Relaxed structures from a DFT study of Ga on Al's site next to interstitial H in Al2O3 (R-3c)

They can include metastable forms and reference structures, such as a clean host or a free molecule. Learned potentials proposed many of the starting structures, and made any amorphous part.

A periodic cell (Al75GaHO114, charge +1), relaxed in HSE06:
191
Lattice="4.7529 10.9763 -4.3267 7.1293 -9.6043 -4.3267 -11.8822 -1.372 -4.3267" pbc="T T T"
O -0.727 -1.485 -11.895
O 1.656 0.106 -11.889
O -0.922 1.363 -11.882
Al 0.005 -0.008 -11.049
Al -0.005 -2.74 -10.574
Al -2.377 1.367 -10.568
Al 2.379 1.369 -10.568
O -1.648 -5.375 -9.735
O -3.825 -4.118 -9.737
O 0.908 -4.11 -9.733
O -1.65 -2.854 -9.733
O 3.099 -2.857 -9.735
O -4.024 -1.26 -9.736
O 0.727 -1.26 -9.731
O 5.481 -1.26 -9.737
O -1.456 -0.001 -9.727
O 3.301 0.001 -9.733
O -4.025 1.261 -9.735
O 0.726 1.259 -9.732
O 5.483 1.26 -9.736
O -1.652 2.856 -9.739
O 3.101 2.856 -9.734
O -3.832 4.114 -9.737
O 0.919 4.118 -9.741
O -1.651 5.376 -9.738
Al -4.727 -5.489 -8.883
Al -0.005 -5.49 -8.893
Al -2.377 -1.372 -8.891
Al 2.376 -1.365 -8.895
Al 7.127 -1.346 -8.898
Al -4.758 2.743 -8.901
Al 0 2.746 -8.915
Al 4.745 2.739 -8.895
Al -2.376 6.862 -8.898
Al -4.744 -8.243 -8.352
Al -2.372 -4.11 -8.41
Al 2.338 -4.094 -8.416
Al -4.754 -0.003 -8.415
Al -0.001 0 -8.409
Al 4.751 0.001 -8.415
Al 9.511 -0.007 -8.41
Al -2.38 4.118 -8.418
Al 2.38 4.118 -8.417
Al -4.752 8.228 -8.41
O -0.916 -9.605 -7.57
O -3.097 -8.348 -7.56
O -5.484 -6.749 -7.574
O -0.728 -6.747 -7.574
O -3.295 -5.489 -7.574
O 1.452 -5.483 -7.573
O -5.479 -4.231 -7.576
O -0.729 -4.225 -7.568
O 4.042 -4.222 -7.611
O -3.103 -2.63 -7.571
O 1.643 -2.626 -7.565
O 6.41 -2.643 -7.582
O -5.672 -1.376 -7.575
O -0.924 -1.366 -7.564
O 3.832 -1.372 -7.575
O 8.584 -1.374 -7.574
O -3.107 -0.111 -7.569
O 1.648 -0.11 -7.57
O 6.401 -0.116 -7.573
O -5.48 1.482 -7.573
O -0.734 1.491 -7.567
O 4.026 1.481 -7.572
O 8.777 1.48 -7.571
O -3.291 2.748 -7.563
O 1.458 2.741 -7.581
O 6.206 2.738 -7.571
O -5.484 4.002 -7.581
O -0.726 4.005 -7.583
O 4.023 4.003 -7.571
O 8.778 4.006 -7.584
O -7.856 5.6 -7.571
O -3.105 5.598 -7.568
O 1.649 5.602 -7.579
O -5.677 6.861 -7.572
O -0.923 6.861 -7.576
O -3.102 8.119 -7.571
Al -0.001 5.49 -6.763
Al -7.135 -6.86 -6.728
Al -2.371 -6.858 -6.728
Al 2.343 -6.87 -6.735
Al -4.751 -2.744 -6.733
Al -0.008 -2.739 -6.724
Al 4.759 -2.735 -6.744
Al 9.513 -2.74 -6.727
Al -7.131 1.364 -6.732
Al -2.384 1.366 -6.737
Al 2.383 1.368 -6.732
Al 7.127 1.368 -6.729
Al -4.766 5.492 -6.744
Al 4.747 5.487 -6.728
Al -2.373 9.605 -6.732
Al 2.375 -9.602 -6.252
Al -7.124 -1.374 -6.251
Al -4.772 2.734 -6.268
Al 0.023 2.741 -6.302
Al 4.754 2.742 -6.251
Al -2.381 6.868 -6.256
Al 2.386 6.865 -6.26
Al -4.755 -5.483 -6.247
Al -0.007 -5.483 -6.246
Al -2.377 -1.366 -6.247
Al 2.377 -1.375 -6.248
Al 7.137 -1.373 -6.248
Al -9.486 2.748 -6.25
Al 7.123 6.857 -6.242
Ga 4.691 -5.518 -6.142
O 3.109 -8.11 -5.418
O 0.902 -6.87 -5.412
O 5.718 -6.908 -5.393
O -1.653 -5.598 -5.409
O 3.008 -5.601 -5.384
O 7.869 -5.616 -5.401
O -8.776 -4.01 -5.41
O -4.026 -4.001 -5.411
O 0.715 -3.997 -5.403
O 5.528 -3.991 -5.437
O 3.306 -2.761 -5.418
O -6.205 -2.744 -5.411
O -1.46 -2.734 -5.404
O -8.771 -1.491 -5.407
O -4.023 -1.477 -5.409
O 0.729 -1.48 -5.404
O 5.483 -1.489 -5.415
O -6.398 0.112 -5.412
O -1.645 0.136 -5.404
O 3.105 0.107 -5.408
O -8.584 1.367 -5.405
O -3.819 1.388 -5.408
O 0.92 1.381 -5.409
O 5.676 1.369 -5.41
O -6.407 2.631 -5.411
O 3.107 2.627 -5.409
O -1.613 2.69 -5.364
O -4.077 4.234 -5.433
O 0.743 4.231 -5.427
O 5.477 4.225 -5.409
O -1.454 5.485 -5.405
O 3.296 5.489 -5.411
O 5.477 6.748 -5.405
O 0.729 6.767 -5.425
O 3.104 8.344 -5.408
O 0.923 9.613 -5.409
Al 4.745 -8.257 -4.55
Al -2.379 -4.112 -4.571
Al -9.484 -0.014 -4.551
Al -4.752 0.003 -4.571
Al 0.009 0.006 -4.566
Al 4.757 -0.002 -4.57
Al 2.392 4.109 -4.57
Al -2.496 4.169 -4.622
Al 4.752 8.227 -4.563
Al 2.348 -4.095 -4.545
Al 2.356 -6.864 -4.073
Al -4.753 -2.739 -4.09
Al -0.01 -2.737 -4.084
Al 4.755 -2.739 -4.085
Al -7.131 1.373 -4.091
Al -2.376 1.366 -4.078
Al 2.387 1.364 -4.088
H -0.665 3.403 -4.108
Al 4.751 5.489 -4.089
Al 0.065 5.564 -4.145
O 3.834 -4.121 -3.26
O -5.482 1.259 -3.253
O -3.111 2.871 -3.27
O -0.753 4.029 -3.349
O 1.66 5.381 -3.253
O 1.639 -5.374 -3.232
O -0.924 -4.113 -3.244
O -3.105 -2.852 -3.247
O 1.645 -2.852 -3.244
O -5.478 -1.258 -3.246
O -0.732 -1.252 -3.243
O 4.026 -1.263 -3.249
O -3.296 0.005 -3.244
O 1.455 -0.001 -3.241
O -0.716 1.279 -3.23
O 4.03 1.255 -3.246
O 1.666 2.841 -3.231
O 3.834 4.113 -3.246
Al -2.382 -1.372 -2.402
Al 2.383 -1.373 -2.4
Al 0.094 2.661 -2.285
Al 0 -0.033 -1.916
O 0.925 -1.383 -1.079
O -1.646 -0.117 -1.077
O 0.746 1.445 -1.048

A periodic cell (Al75GaHO114, charge -1), relaxed in HSE06:
191
Lattice="4.7529 10.9763 -4.3267 7.1293 -9.6043 -4.3267 -11.8822 -1.372 -4.3267" pbc="T T T"
O -0.73 -1.481 -11.898
O 1.641 0.111 -11.92
O -0.939 1.377 -11.887
Al 0.005 0.006 -11.064
Al 0.009 -2.739 -10.576
Al -2.373 1.371 -10.575
Al 2.376 1.372 -10.646
O -1.644 -5.355 -9.735
O -3.831 -4.105 -9.727
O 0.924 -4.114 -9.735
O 3.103 -2.852 -9.735
O -1.642 -2.847 -9.739
O -4.011 -1.261 -9.741
O 0.733 -1.258 -9.735
O 5.478 -1.256 -9.736
O -1.451 0 -9.736
O 3.295 0.005 -9.749
O -4.015 1.261 -9.734
O 0.733 1.26 -9.749
O 5.476 1.264 -9.735
O -1.645 2.855 -9.735
O 3.101 2.851 -9.749
O -3.829 4.104 -9.735
O 0.92 4.11 -9.735
O -1.649 5.372 -9.735
Al -4.755 -5.483 -8.89
Al 0.007 -5.488 -8.893
Al -2.367 -1.368 -8.893
Al 2.381 -1.36 -8.891
Al 7.121 -1.366 -8.893
Al -4.748 2.738 -8.891
Al 0.008 2.735 -8.891
Al 4.74 2.742 -8.891
Al -2.38 6.854 -8.893
Al -4.754 -8.236 -8.401
Al -2.37 -4.118 -8.416
Al 2.375 -4.108 -8.414
Al -4.747 -0.01 -8.412
Al 0.014 0.003 -8.414
Al 4.743 0.011 -8.414
Al 9.504 0.007 -8.416
Al -2.369 4.113 -8.414
Al 2.372 4.102 -8.414
Al -4.749 8.233 -8.401
O -0.916 -9.611 -7.593
O -3.101 -8.337 -7.593
O -5.483 -6.751 -7.566
O -0.715 -6.735 -7.56
O -3.295 -5.488 -7.571
O 1.46 -5.482 -7.571
O -5.48 -4.238 -7.571
O -0.723 -4.225 -7.575
O 4.015 -4.217 -7.568
O -3.087 -2.639 -7.57
O 1.649 -2.632 -7.575
O 6.4 -2.625 -7.572
O -5.615 -1.415 -7.579
O -0.917 -1.371 -7.576
O 3.834 -1.373 -7.581
O 8.582 -1.354 -7.57
O -3.097 -0.114 -7.572
O 1.653 -0.109 -7.563
O 6.399 -0.109 -7.576
O -5.445 1.496 -7.569
O -0.73 1.482 -7.581
O 4.021 1.486 -7.563
O 8.774 1.486 -7.575
O -3.283 2.748 -7.568
O 1.455 2.739 -7.563
O 6.208 2.744 -7.575
O -5.474 4.009 -7.575
O -0.728 4.004 -7.575
O 4.025 4.007 -7.581
O 8.771 4.006 -7.571
O -7.848 5.605 -7.571
O -3.102 5.593 -7.571
O 1.648 5.596 -7.576
O -5.671 6.859 -7.566
O -0.921 6.855 -7.575
O -3.099 8.103 -7.56
Al -7.13 -6.865 -6.73
Al -2.374 -6.868 -6.737
Al 2.373 -6.857 -6.73
Al -4.73 -2.765 -6.731
Al 0.002 -2.746 -6.733
Al 4.752 -2.735 -6.731
Al 9.512 -2.713 -6.731
Al -7.088 1.4 -6.715
Al -2.368 1.369 -6.731
Al 7.13 1.375 -6.733
Al -4.748 5.49 -6.73
Al -0.003 5.487 -6.733
Al 4.746 5.483 -6.731
Al -2.384 9.606 -6.737
Al 2.376 1.372 -6.634
Al -7.087 -1.382 -6.264
Al -2.373 -1.377 -6.251
Al 7.132 -1.367 -6.251
Al -9.518 2.786 -6.264
Al 2.37 6.86 -6.251
Al 2.367 -9.599 -6.249
Al -4.753 -5.499 -6.249
Al -0.003 -5.49 -6.248
Al 4.733 -5.47 -6.25
Al 2.374 -1.367 -6.247
Al 0.005 2.744 -6.247
Al 4.75 2.74 -6.247
Al -4.727 2.752 -6.25
Al 7.124 6.834 -6.25
Al -2.377 6.864 -6.248
O 3.1 -8.119 -5.408
O 0.919 -6.863 -5.408
O 5.639 -6.835 -5.406
O -1.651 -5.604 -5.409
O 3.092 -5.597 -5.409
O 7.847 -5.588 -5.397
O -8.783 -4.047 -5.406
O -4.021 -4.015 -5.412
O 0.723 -4.014 -5.407
O 5.476 -3.997 -5.406
O -6.192 -2.759 -5.408
O -1.463 -2.756 -5.414
O 3.293 -2.746 -5.407
O -8.713 -1.584 -5.37
O -4.016 -1.489 -5.401
O 0.709 -1.508 -5.431
O 5.485 -1.486 -5.414
O -6.386 0.115 -5.397
O -1.653 0.109 -5.414
O 3.123 0.088 -5.412
O -3.823 1.372 -5.406
O 0.891 1.368 -5.412
O 5.704 1.368 -5.431
O -8.53 1.478 -5.37
O -6.363 2.65 -5.406
O -1.648 2.637 -5.407
O 3.115 2.661 -5.412
O -4.016 4.236 -5.409
O 5.485 4.225 -5.407
O 0.716 4.256 -5.431
O -1.461 5.497 -5.407
O 3.297 5.493 -5.414
O 5.476 6.741 -5.406
O 0.721 6.761 -5.414
O 3.094 8.339 -5.401
O 0.91 9.606 -5.412
Al -9.506 0 -4.762
Al 4.749 -8.226 -4.567
Al -2.378 -4.126 -4.567
Al 2.368 -4.117 -4.564
Al -4.747 0 -4.563
Al -0.001 -0.013 -4.589
Al 4.764 0.005 -4.589
Al -2.373 4.124 -4.564
Al 2.366 4.123 -4.589
Al 4.75 8.228 -4.563
Al 2.37 -6.865 -4.088
Al -4.758 -2.749 -4.089
Al -0.012 -2.744 -4.085
Al 4.75 -2.743 -4.087
Al -7.132 1.375 -4.074
Al -2.375 1.374 -4.087
Al 0.005 5.498 -4.085
Al 4.754 5.486 -4.087
Ga 2.376 1.372 -3.766
O -0.794 -1.291 -3.252
O 1.344 -0.204 -3.288
O 4.258 1.266 -3.288
O 1.528 3.054 -3.288
O 1.656 5.449 -3.252
O 1.645 -5.391 -3.241
O -0.927 -4.121 -3.245
O 3.832 -4.124 -3.248
O -3.118 -2.867 -3.244
O 1.641 -2.892 -3.242
O -5.482 -1.263 -3.244
O 4.029 -1.263 -3.245
O -3.307 0.005 -3.244
O -5.481 1.264 -3.239
O -0.732 1.259 -3.245
O -3.111 2.86 -3.248
O -0.949 4.141 -3.242
O 3.832 4.12 -3.245
Al -2.406 -1.382 -2.404
Al 2.38 -1.422 -2.389
Al -0.045 2.766 -2.389
H 2.376 1.372 -2.184
Al -0.03 -0.032 -1.937
O 0.916 -1.387 -1.07
O -1.67 -0.118 -1.081
O 0.608 1.478 -1.043

A periodic cell (Al75GaHO114, charge +1), relaxed in DD-r2SCAN (32.2% exact exchange):
191
Lattice="4.7188 10.8976 -4.2966 7.0782 -9.5354 -4.2966 -11.797 -1.3622 -4.2966" pbc="T T T"
O -0.723 -1.474 -11.813
O 1.643 0.105 -11.806
O -0.915 1.354 -11.799
Al 0.004 -0.008 -10.971
Al -0.005 -2.721 -10.502
Al -2.361 1.357 -10.496
Al 2.361 1.359 -10.495
O -1.636 -5.337 -9.668
O -3.799 -4.089 -9.67
O 0.901 -4.08 -9.665
O -1.638 -2.832 -9.665
O 3.077 -2.836 -9.667
O -3.995 -1.252 -9.668
O 0.721 -1.252 -9.663
O 5.442 -1.252 -9.669
O -1.447 -0.001 -9.66
O 3.276 0 -9.665
O -3.996 1.253 -9.668
O 0.721 1.25 -9.665
O 5.443 1.251 -9.668
O -1.64 2.835 -9.671
O 3.079 2.835 -9.666
O -3.806 4.085 -9.669
O 0.911 4.089 -9.673
O -1.639 5.338 -9.67
Al -0.001 2.726 -8.852
Al -0.005 -5.45 -8.831
Al -4.694 -5.449 -8.821
Al -2.36 -1.362 -8.828
Al 2.359 -1.356 -8.832
Al 7.076 -1.336 -8.835
Al -4.724 2.724 -8.839
Al 4.711 2.719 -8.832
Al -2.359 6.813 -8.835
Al -2.355 -4.081 -8.352
Al 2.323 -4.065 -8.359
Al -4.72 -0.003 -8.357
Al -0.002 0 -8.351
Al 4.717 0.001 -8.357
Al 9.442 -0.006 -8.353
Al -2.364 4.088 -8.36
Al 2.363 4.088 -8.359
Al -4.718 8.169 -8.353
Al -4.711 -8.183 -8.295
O 4.014 -4.193 -7.557
O -0.91 -9.536 -7.518
O -3.076 -8.287 -7.507
O -5.445 -6.701 -7.521
O -0.723 -6.699 -7.522
O -3.271 -5.45 -7.521
O 1.443 -5.444 -7.521
O -5.44 -4.2 -7.523
O -0.724 -4.194 -7.515
O -3.082 -2.612 -7.519
O 1.632 -2.608 -7.512
O 6.363 -2.623 -7.529
O -5.632 -1.366 -7.523
O -0.916 -1.356 -7.511
O 3.804 -1.363 -7.522
O 8.522 -1.364 -7.522
O -3.085 -0.109 -7.517
O 1.636 -0.109 -7.518
O 6.355 -0.115 -7.521
O -5.441 1.47 -7.52
O -0.729 1.479 -7.515
O 3.996 1.47 -7.52
O 8.713 1.469 -7.519
O -3.268 2.728 -7.511
O 1.448 2.721 -7.528
O 6.162 2.719 -7.519
O -5.446 3.974 -7.528
O -0.721 3.977 -7.53
O 3.993 3.974 -7.518
O 8.714 3.978 -7.531
O -7.801 5.559 -7.518
O -3.084 5.556 -7.515
O 1.636 5.561 -7.525
O -5.635 6.812 -7.519
O -0.916 6.812 -7.523
O -3.081 8.061 -7.519
Al -7.084 -6.811 -6.681
Al -2.354 -6.809 -6.68
Al 2.327 -6.82 -6.687
Al -4.717 -2.724 -6.685
Al -0.008 -2.72 -6.676
Al 4.724 -2.715 -6.696
Al 9.444 -2.72 -6.679
Al -7.08 1.354 -6.685
Al -2.367 1.357 -6.689
Al 2.365 1.358 -6.685
Al 7.076 1.359 -6.681
Al 4.712 5.447 -6.681
Al -4.732 5.452 -6.696
Al -0.001 5.45 -6.714
Al -2.356 9.536 -6.684
Al 0.021 2.721 -6.26
Al 2.358 -9.533 -6.21
Al -4.721 -5.444 -6.204
Al -0.007 -5.444 -6.204
Al -7.074 -1.365 -6.209
Al -2.361 -1.356 -6.205
Al 2.359 -1.365 -6.206
Al 7.085 -1.363 -6.205
Al -9.419 2.729 -6.207
Al -4.739 2.715 -6.225
Al 4.719 2.722 -6.208
Al -2.364 6.818 -6.213
Al 2.368 6.816 -6.217
Al 7.071 6.808 -6.2
Ga 4.658 -5.477 -6.105
O 3.087 -8.052 -5.381
O 5.674 -6.856 -5.356
O 0.895 -6.821 -5.374
O -1.641 -5.557 -5.372
O 7.812 -5.575 -5.363
O -8.713 -3.982 -5.372
O -3.997 -3.973 -5.373
O 0.71 -3.97 -5.366
O 5.487 -3.965 -5.399
O -6.162 -2.725 -5.373
O -1.45 -2.715 -5.367
O 3.282 -2.741 -5.381
O -8.709 -1.48 -5.369
O -3.995 -1.466 -5.371
O 0.723 -1.469 -5.366
O 5.443 -1.477 -5.377
O -6.352 0.111 -5.375
O -1.634 0.133 -5.366
O 3.082 0.106 -5.37
O -8.524 1.357 -5.368
O -3.793 1.378 -5.371
O 0.912 1.371 -5.372
O 5.633 1.36 -5.373
O -6.361 2.613 -5.374
O 3.084 2.609 -5.371
O -4.047 4.202 -5.395
O 0.735 4.199 -5.387
O 5.437 4.194 -5.371
O -1.444 5.445 -5.367
O 3.27 5.449 -5.373
O 0.724 6.718 -5.387
O 5.437 6.7 -5.368
O 3.082 8.284 -5.371
O 0.915 9.544 -5.372
O 2.991 -5.56 -5.347
O -1.603 2.668 -5.331
Al -2.476 4.136 -4.591
Al 4.711 -8.197 -4.518
Al -2.362 -4.083 -4.539
Al 2.331 -4.067 -4.514
Al -9.416 -0.014 -4.518
Al -4.719 0.003 -4.539
Al 0.008 0.006 -4.534
Al 4.722 -0.002 -4.537
Al 2.374 4.08 -4.537
Al 4.717 8.168 -4.531
Al -4.719 -2.719 -4.062
Al -0.01 -2.718 -4.056
Al 4.72 -2.719 -4.058
Al -7.081 1.363 -4.063
Al -2.359 1.355 -4.051
Al 2.369 1.354 -4.061
H -0.646 3.383 -4.071
Al 4.717 5.45 -4.061
Al 0.063 5.526 -4.116
Al 2.339 -6.814 -4.046
O -0.752 4.002 -3.323
O 1.627 -5.336 -3.21
O -0.917 -4.084 -3.222
O 3.807 -4.092 -3.237
O -3.084 -2.832 -3.224
O 1.633 -2.831 -3.221
O 3.996 -1.255 -3.226
O -5.44 -1.249 -3.223
O -0.727 -1.243 -3.221
O -3.272 0.005 -3.221
O 1.445 0 -3.219
O 4 1.246 -3.224
O -5.443 1.251 -3.23
O -0.712 1.271 -3.208
O -3.087 2.849 -3.246
O 1.65 2.82 -3.209
O 3.806 4.084 -3.223
O 1.646 5.342 -3.23
Al -2.365 -1.362 -2.384
Al 2.365 -1.364 -2.383
Al 0.091 2.641 -2.267
Al 0 -0.033 -1.904
O 0.917 -1.373 -1.072
O -1.634 -0.115 -1.07
O 0.74 1.434 -1.041

A periodic cell (Al75GaHO114, charge -1), relaxed in DD-r2SCAN (32.2% exact exchange):
191
Lattice="4.7188 10.8976 -4.2966 7.0782 -9.5354 -4.2966 -11.797 -1.3622 -4.2966" pbc="T T T"
O -0.725 -1.471 -11.814
O 1.628 0.108 -11.837
O -0.933 1.366 -11.803
Al 0.005 0.005 -10.986
Al 2.359 1.361 -10.574
Al 0.009 -2.719 -10.502
Al -2.356 1.36 -10.501
O -1.632 -5.317 -9.666
O -3.805 -4.077 -9.659
O 0.917 -4.085 -9.666
O -1.63 -2.826 -9.67
O 3.081 -2.832 -9.666
O -3.982 -1.253 -9.672
O 0.728 -1.251 -9.666
O 5.439 -1.249 -9.667
O -1.441 -0.001 -9.667
O 3.27 0.004 -9.681
O -3.986 1.252 -9.665
O 0.728 1.251 -9.681
O 5.437 1.255 -9.666
O -1.633 2.833 -9.666
O 3.079 2.829 -9.681
O -3.802 4.074 -9.667
O 0.913 4.08 -9.666
O -1.637 5.334 -9.666
Al -4.721 -5.445 -8.826
Al 0.007 -5.449 -8.83
Al -2.351 -1.359 -8.83
Al 2.363 -1.351 -8.828
Al 7.07 -1.357 -8.83
Al -4.714 2.717 -8.827
Al 0.008 2.714 -8.828
Al 4.706 2.721 -8.828
Al -2.363 6.804 -8.83
Al -2.353 -4.089 -8.357
Al 2.358 -4.079 -8.356
Al -4.713 -0.01 -8.354
Al 0.014 0.003 -8.355
Al 4.708 0.01 -8.355
Al 9.436 0.006 -8.357
Al -2.352 4.083 -8.356
Al 2.355 4.072 -8.355
Al -4.721 -8.178 -8.342
Al -4.714 8.173 -8.342
O -0.909 -9.543 -7.54
O -3.08 -8.276 -7.54
O -5.445 -6.704 -7.512
O -0.71 -6.688 -7.506
O -3.271 -5.449 -7.518
O 1.45 -5.443 -7.517
O -5.441 -4.208 -7.518
O -0.719 -4.195 -7.521
O 3.985 -4.187 -7.514
O -3.066 -2.621 -7.517
O 1.637 -2.614 -7.521
O 6.353 -2.608 -7.518
O -5.576 -1.404 -7.525
O -0.91 -1.362 -7.522
O 3.807 -1.364 -7.527
O 8.521 -1.346 -7.517
O -3.076 -0.113 -7.518
O 1.64 -0.108 -7.509
O 6.352 -0.108 -7.522
O -5.408 1.483 -7.515
O -0.725 1.47 -7.527
O 3.991 1.474 -7.509
O 8.71 1.474 -7.521
O -3.26 2.727 -7.514
O 1.446 2.719 -7.509
O 6.163 2.724 -7.521
O -5.435 3.98 -7.521
O -0.723 3.975 -7.521
O 3.995 3.978 -7.527
O 8.706 3.977 -7.517
O -7.793 5.564 -7.518
O -3.08 5.551 -7.517
O 1.635 5.554 -7.522
O -5.63 6.809 -7.512
O -0.914 6.805 -7.521
O -3.077 8.044 -7.506
Al -7.079 -6.816 -6.682
Al -2.358 -6.819 -6.689
Al 2.355 -6.809 -6.682
Al -4.697 -2.745 -6.682
Al 0.002 -2.727 -6.684
Al 4.717 -2.716 -6.683
Al 9.444 -2.695 -6.682
Al -7.038 1.389 -6.667
Al -2.352 1.358 -6.683
Al 7.078 1.364 -6.684
Al -4.715 5.45 -6.682
Al -0.003 5.447 -6.684
Al 4.711 5.443 -6.683
Al -2.367 9.537 -6.689
Al 2.359 1.361 -6.587
Al 2.35 -9.531 -6.206
Al -4.719 -5.46 -6.206
Al -0.003 -5.452 -6.205
Al 4.699 -5.432 -6.206
Al -7.037 -1.374 -6.219
Al -2.357 -1.368 -6.207
Al 2.356 -1.358 -6.202
Al 7.081 -1.358 -6.207
Al -4.694 2.732 -6.206
Al 0.005 2.723 -6.202
Al 4.715 2.719 -6.202
Al -9.45 2.765 -6.219
Al -2.36 6.814 -6.205
Al 2.353 6.81 -6.207
Al 7.072 6.784 -6.206
O 3.078 -8.062 -5.37
O 0.911 -6.814 -5.369
O 5.597 -6.787 -5.367
O -1.639 -5.564 -5.371
O 3.07 -5.556 -5.37
O 7.791 -5.548 -5.36
O -8.719 -4.02 -5.367
O -3.992 -3.988 -5.374
O 0.718 -3.986 -5.368
O 5.437 -3.969 -5.368
O -6.148 -2.741 -5.37
O -1.454 -2.737 -5.375
O 3.269 -2.727 -5.368
O -3.987 -1.479 -5.363
O 0.704 -1.497 -5.392
O 5.446 -1.475 -5.375
O -6.341 0.112 -5.36
O -1.641 0.106 -5.375
O 3.099 0.087 -5.371
O -3.797 1.361 -5.368
O 0.885 1.358 -5.371
O 5.662 1.357 -5.392
O -6.316 2.631 -5.367
O -1.636 2.618 -5.368
O 3.093 2.64 -5.371
O -3.988 4.205 -5.37
O 0.711 4.224 -5.392
O 5.445 4.193 -5.368
O -1.452 5.457 -5.368
O 3.272 5.453 -5.375
O 0.716 6.713 -5.375
O 5.437 6.693 -5.368
O 3.073 8.278 -5.363
O 0.902 9.536 -5.374
O -8.649 -1.576 -5.33
O -8.468 1.47 -5.33
Al -9.438 -0.001 -4.737
Al -0.001 -0.013 -4.555
Al 4.73 0.005 -4.555
Al 2.348 4.093 -4.555
Al 4.715 -8.168 -4.533
Al -2.361 -4.097 -4.533
Al 2.351 -4.088 -4.531
Al -4.714 -0.001 -4.53
Al -2.357 4.093 -4.531
Al 4.716 8.168 -4.53
Al 2.353 -6.817 -4.059
Al -4.724 -2.73 -4.06
Al -0.011 -2.726 -4.057
Al 4.716 -2.724 -4.059
Al -2.358 1.363 -4.059
Al 4.719 5.446 -4.059
Al 0.004 5.458 -4.057
Al -7.082 1.365 -4.045
Ga 2.359 1.361 -3.742
O 1.339 -0.197 -3.265
O 4.219 1.257 -3.265
O 1.519 3.024 -3.265
O 1.632 -5.353 -3.217
O -0.919 -4.092 -3.222
O 3.805 -4.095 -3.225
O 1.629 -2.871 -3.219
O -3.096 -2.847 -3.22
O -5.443 -1.255 -3.221
O -0.787 -1.282 -3.228
O 3.999 -1.255 -3.221
O -3.282 0.004 -3.221
O -0.727 1.249 -3.221
O -5.442 1.255 -3.216
O -3.089 2.838 -3.225
O -0.941 4.11 -3.219
O 3.805 4.09 -3.221
O 1.643 5.408 -3.228
Al -2.389 -1.372 -2.386
Al 2.362 -1.412 -2.37
Al -0.045 2.745 -2.37
H 2.359 1.361 -2.165
Al -0.031 -0.032 -1.923
O 0.908 -1.377 -1.063
O -1.659 -0.117 -1.073
O 0.6 1.466 -1.033
